First-principles data

formula & symmetry & theory & remark & mixing energy relative to Cs$_{2}$KCrF$_{6}$ and Rb$_{2}$KCrF$_{6}$ in the Fm-3m structure [meV atom⁻¹] \\
\hline
CsRbKCrF6 & F-43m & MACE-MPA-0 (machine-learned potential) & doubtful: the cell and its end members may not have kept one structure & 1.990 \\